Calculated properties

Compound; System; Functional; Remark; Result
amorphous InGaZnO4 (cooled at 270 K/ps); "O atom (of a hydroxyl; neighbours Zn at 1.86 Å (which has 3 O), Zn at 1.96 Å (5 O); H at 0.983 Å; 0.98 Å from the defect) at interstitial H (charge +1; as a hydroxyl; nearest metals Zn at 2.3 Å, Zn at 2.4 Å, Ga at 2.5 Å, Ga at 2.8 Å and In at 3.2 Å)"; LAK ΔSCF on r2SCAN geometries; "a learned potential made the glass; without the cell's charged background, about 0.2 eV higher per unit of positive charge"; core-level O 1s binding-energy shift (relative to its element's mean in the defect-free film) 1.31 eV
tetragonal ZrO2 (P42/nmc) whose cation sites are 6.25% Y and 6.25% Ga and whose O sites are 3.12% vacant for charge compensation; zero stress, one Zr28Y2Ga2O62 special quasirandom structure (SQS); r2SCAN+rVV10; -; "effective coordination number of O 3.3; mean bond length of O 2.143 Å"
fcc nickel; Al–vacancy pair moving on the Ni sublattice, path: the lowest for long-range travel; DFT (PBEsol); "a rival form or path lies close; the same calculation in RPBE missed its lab check"; "lowest principal value of the saddle's elastic dipole less the ground state's orientation average (positive if it expands the crystal) -1.3 eV; middle principal value of the saddle's elastic dipole less the ground state's orientation average (positive if it expands the crystal) -0.1 eV; highest principal value of the saddle's elastic dipole less the ground state's orientation average (positive if it expands the crystal) 8.4 eV"
adsorbate-free (-111) face of monoclinic-phase HfO2; "band of the rock of CH3 bonded to N (the highest in wavenumber of 3 such; one mode per cell) at the reacting site after the step SiMe3(NMe2) → SiMe3* + NMe2*, supercell cross-section 1.3 nm²"; DFT (PBEsol); "not checked against measurements; the product may have lower forms"; infrared intensity (per cell, field normal to the surface) 5.0 km/mol
pristine platinum (111) substrate; "surface Pt atom (bonded to 9 Pt, and to Mo of the adsorbate; 0.1 Å above the adsorbate-free surface's top heavy atom) beside the adsorbed product of the step MoO2Cl2 → MoO2Cl* + Cl*, adsorbate coverage of 0.94 per nm²"; RPBE ΔSCF on r2SCAN+rVV10 geometries; "its lab check passed, but had no case like this; the program warned about the relaxation's electronic state; the product may have lower forms"; "core-level Pt 4f7/2 binding energy (from the Fermi level, calibrated to one measured line) 71.49 eV; core-level Pt 4f7/2 binding-energy shift (relative to the substrate's own line) 0.43 eV"
hydroxylated monoclinic ZrO2(-111), with 4.5 bridging OH per nm²; "band of the symmetric Mo-O stretch of O bonded to Mo and Zr (mixed with the skeletal bend at Zr bonded to seven O; one mode per cell) at the reacting site after the step O-H* + MoO2Cl2 → O-MoO2Cl* + HCl, 1.3 nm² cell"; r2SCAN+rVV10; "such values missed their lab check in r2SCAN+rVV10; the product may have lower forms"; "harmonic wavenumber 876 cm-1; harmonic wavenumber with D in place of H 876 cm-1"
the gas-phase ion-pair formation e⁻ + NbS → Nb⁺ + S⁻ + e⁻; -; B2GP-PLYP-D3(BJ)//ωB97X-D3(BJ); "not checked against measurements; an atom's spin-orbit lowering may be too small"; thermochemical threshold energy at 0 K 10.23 eV
a-InZnO (In:Zn = 5:1); O atom (neighbours Zn at 2.05 Å (which has 4 O), In at 2.09 Å (6 O), In at 2.09 Å (6 O), In at 2.19 Å (6 O)), defect-free quenched configuration #2; HSE06 ΔSCF on r2SCAN geometries; "not checked against measurements; a learned potential made the glass"; core-level O 1s binding-energy shift (relative to its element's mean in the defect-free film) 0.07 eV
reaction 7/3 AlH3(N(CH3)3)(g) + 1/3 [CuI]3(g) → CuAl2(s) + 1/3 AlI3(g) + 7/3 N(CH3)3(g) + 7/2 H2(g); -; ωB97M-V with measured sublimation enthalpies and rev-vdW-DF2's formation energy of the solid; this method missed its lab check; reaction enthalpy at 298 K -0.72 eV
Ir adatom on free-standing 1H-phase MoS2 monolayer with three missing S columns about a single ring; -; rev-vdW-DF2 on r2SCAN+rVV10 geometries; "the same calculation in r2SCAN+rVV10 missed its lab check; may not be converged"; "energy relative to the free atom (at the transition state for passing through) -6.88 eV; energy relative to an adatom on the pristine sheet (at the transition state for passing through) -3.42 eV"
gas-phase reaction TeMe(hmds) → TeMe + hmds; hmds: bis(trimethylsilyl)amido; CCSD(T)//PBE0-D3(BJ); "not checked against measurements; spin-orbit coupling is treated only roughly"; bond dissociation enthalpy at 298 K 247.6 kJ/mol
the gas-phase reaction Ge(NMe2)4 + H2O → Ge(NMe2)3(OH) + HNMe2; -; PBE0-D3(BJ); -; "magnitude of the transition state's imaginary frequency 427 cm-1; O-H distance in the transition state (breaking bond) 1.335 Å; Ge-N distance in the transition state (breaking bond) 2.013 Å; N-H distance in the transition state (forming bond) 1.150 Å; Ge-O distance in the transition state (forming bond) 2.296 Å"